| compound | space group | functional | result |
|---|---|---|---|
| AgNiAl2 | R3m | PET-OMat-S (machine-learned potential) | second-order elastic constant C44 41.38 GPa; Poisson's ratio (Voigt–Reuss–Hill average) 0.334; longitudinal sound velocity vl (polycrystalline) 5.053 km/s; polycrystalline transverse sound velocity 2.522 km/s; ΘD (elastic) 341.6 K |
| AlB2-type WB2 | - | PET-OMAD-S (machine-learned potential) | second-order elastic constant C44 130.3 GPa |
| Ta2V3MoC6 | P3m1 | PET-OMAD-S (machine-learned potential) | second-order elastic constant C44 200.5 GPa |
| Fe2Co3Pd3 | P4mm | EAM (force field) | second-order elastic constant C44 95.43 GPa; Poisson's ratio (Voigt–Reuss–Hill average) 0.365; longitudinal sound velocity vl (polycrystalline) 5.045 km/s; polycrystalline transverse sound velocity 2.325 km/s; ΘD (elastic) 333.9 K |
| InGaS2 | P63mc | PET-OMAD-S+D3(BJ) (machine-learned potential) | second-order elastic constant C44 13.63 GPa; Poisson's ratio (Voigt–Reuss–Hill average) 0.277 |
| SrLaFe2O6 | P4/mmm | MACE-MPA-0 (machine-learned potential) | second-order elastic constant C44 88.64 GPa; Poisson's ratio (Voigt–Reuss–Hill average) 0.274; longitudinal sound velocity vl (polycrystalline) 6.736 km/s; polycrystalline transverse sound velocity 3.758 km/s; ΘD (elastic) 541.0 K |
| Sn3Si2 | R3m | PET-OMat-S (machine-learned potential) | second-order elastic constant C44 22.61 GPa |
| Y3Sc3GaN7 | R3m | PET-OMat-S (machine-learned potential) | second-order elastic constant C44 87.34 GPa |